Simulation summary

GGA-PBEsol predicts that Ga3NiIr2Ti3 in P-62m, No. 189 has an energy of formation of -0.8 eV/atom.